{"formula": "Sn-N bond breaking at the oxidized surface of tin nitride (modeled by the cluster Sn(OH)3-NHSn(OH)3) by an aqueous F⁻ etchant", "case": "3 further explicit waters, etchant at 1 mol/L, a path on which the metal first binds the new group", "xc": "PBE0-D3(BJ)/SMD//B3LYP-D4", "remark": "this method missed its lab check; the metal has fewer neighbors than in many solids, so may react far more easily than its film; the metal may hold too few waters; ωB97M-V's barriers on metals are below measured ones; forms with a further bridge, which can be much lower, were left out", "log10 of the Eyring rate per bond in s⁻¹ (25 °C, 1 mol/L of etchant)": 1.5}